- a regular O atom near the interface of amorphous SiO2 on amorphous InGaZnO4, 1.3 Å into the amorphous InGaZnO4 from interface 1, total charge +1, reaction: O-H → H on another O, sought towards the channel's middle: HISS (remark: one path at one site in one model; may include a change elsewhere in the stack; not checked against measurements) forward activation energy 0.85 eV, backward barrier 0.73 eV, reaction energy 0.12 eV
- α-aluminium oxide (R3̄c), Ir incorporated on the Al sublattice (IrAl), N↑ − N↓ equivalent to 2 μB at q = +2 and 1 μB at q = +1: HSE06 (remark: such values missed their lab check) emission linewidth at 0 K for electron capture by the +2 charge state 0.70 eV
- third intermediate in the aqueous cleavage of the Si-O bond of SiF3-OSi(OH)3 (a cluster model of SiO2) by H3PO4 with H3O⁺, 3 further explicit waters, etchant at 1 mol/L, its parts already together, associative path; at this point: adduct: ωB97M-V/SMD//B3LYP-D4 Si-O WBO (bond to leaving group) 0.35, intrinsic atomic orbital (IAO) charge on the Si center 1.98 e, net atomic charge of the leaving O from IAO population analysis -0.81 e
- Ir(111)-(2×2)-O (θ = 1/4, fcc sites), Al atom (in C4H10AlO; bonded to O and C, and to O and Ir of the surface) of reacted AlMe2(OiPr) (split into C4H10AlO (on Ir and O) and CH3 (on O)), θ = 0.98 nm⁻²: PBEsol ΔSCF on r2SCAN+rVV10 geometries (remark: its lab check passed, but had no case like this; its calibration, in a metal, may not carry over; other products may be lower) Al 2p3/2 XPS peak position on a Fermi-referenced binding-energy scale calibrated with one measured line 72.45 eV
- gaseous IrO3, name: iridium trioxide: B2GP-PLYP-D3(BJ)//ωB97X-D3(BJ) (remark: not checked against measurements; spin-contaminated) vertical EA 3.47 eV, EA_ad 3.81 eV
- IrAl (Pm-3m), free-standing 1.17 nm diameter [100] nanowire, 24 atoms per repeat, as Al12Ir12: r2SCAN proportion of bulk bonds up to 3.11 Å long missing from the unrelaxed as-cut structure 22 %, fraction of atoms with CN < CN_bulk in the ideal bulk-truncated structure 67 %
- indium gallium zinc oxide (InGaZnO₄) (P2/m), N incorporated on the O sublattice (NO), Ga and Zn ordered in rows, charge +1, spin 1, on the O site with 2 Ga and 2 Zn at a mean 1.99 Å, about Cs symmetry, nucleus: Ga with 4 O at 1.84 to 1.88 Å, 2.67 Å from the atom with the most spin: HSE06 (remark: this charge is never the stable one; the isotropic part lacks core polarization) gallium-69 contact hyperfine constant -29.0 MHz, Ga-69 dipolar hyperfine constant A_dip (A∥ = A_iso + 2A_dip) 0.63 MHz
- oxygen vacancy (V_O) in amorphous indium gallium zinc oxide with In:Ga:Zn = 10:1:1, 177-atom cell, configuration 2: HSE06 (remark: a learned potential made the glass; not checked against measurements; the RPA puts such levels lower in energy) (+2/0) charge transition level below the conduction band minimum, between the most stable site of each charge state -0.68 eV
- the gas-phase dissociation InH2(NMe2) → InH2 + NMe2: B2GP-PLYP-D3(BJ)//ωB97X-D3(BJ) (remark: not checked against measurements) dissociation energy at 0 K 2.78 eV
- cation-deficient wurtzite Zn₀.₆₇Mg₀.₃₃O with 4.17% of cation sites vacant to compensate Al on 8.33% of cation sites, unstressed, disorder represented by a single Zn₂₆Mg₁₆Al₄O₄₈ quasirandom cell: r2SCAN+rVV10 (remark: not checked against measurements) thickness coupling coefficient kt² 21.2 %
- the gas-phase dissociative ionization e⁻ + AsCl2(SH) → AsCl2 + SH⁺ + 2 e⁻: ωB97M-V//ωB97X-D3(BJ) (remark: not checked against measurements) thermochemical threshold E_th(0 K) 12.85 eV
- Ruddlesden–Popper (RP) compound Ca₃Ti₂O₇, (001) film at +2% biaxial strain, space group Cmc21, the ideal Ruddlesden-Popper cell's axes a ≤ b: PBEsol on r2SCAN+rVV10 geometries (remark: not checked against measurements) average Born effective charge of Ca along the a axis 2.39 e, mean calcium dynamical effective charge along the b axis 2.39 e, avg. Ca Born effective charge (BEC, cc component) 2.59 e, average Born effective charge of Ti along the a axis 6.23 e, mean titanium dynamical effective charge along the b axis 6.23 e, avg. Ti Born effective charge (BEC, cc component) 5.72 e